First-principles data

compound  case  method  remark  result
acetone adsorbed on bare NiSi(010), in the setting Pnma, whose b is the shortest axis  not dissociated, surface concentration 0.89E14 cm-2  r2SCAN+rVV10  the thin slab distorts; the surface is metastable, as it has a lower form  shortest C(adsorbate)-Si(surface) bond length 2.00 Å; shortest O(adsorbate)-Si(surface) bond length 1.66 Å; largest Δd(C-O) on adsorption 0.244 Å; maximum change in C–C bond length upon adsorption 0.012 Å
CH3CN adsorbed on the (111) facet of CoSi2 with Si as the terminating layer  -  rev-vdW-DF2  -  shortest adsorbate-to-substrate C–Si bond distance 1.98 Å; shortest adsorbate-to-substrate C–Co bond distance 2.12 Å; shortest adsorbate-to-substrate N–Si bond distance 1.74 Å; shortest adsorbate-to-substrate N–Co bond distance 2.03 Å; d(C–H) in the adsorbate 1.10 Å; C–C bond distance in the adsorbate 1.51 Å
CH2CH on the Si/Ti-terminated C54 TiSi2(131) surface (a < b < c setting)  -  rev-vdW-DF2  -  shortest adsorbate-to-substrate C–Si bond distance 1.87 Å; shortest adsorbate-to-substrate C–Ti bond distance 2.21 Å; shortest adsorbate-to-substrate H–Ti bond distance 2.00 Å; longest C-H bond length in the adsorbate 1.13 Å; C–C bond distance in the adsorbate 1.43 Å